Simulation summary

Calculations on YZr2Ge4 (Immm) with PET-OMAD-S (machine-learned potential) yield a volume of 19.4 Å³/atom.
With PET-OMAD-S (machine-learned potential), we obtain for Ga$_{4}$Al$_{3}$P$_{6}$As (R3m, #160) (+0.5% isotropic strain within the (10$\bar{1}$0) plane) a volume of 20.7 Å³/atom.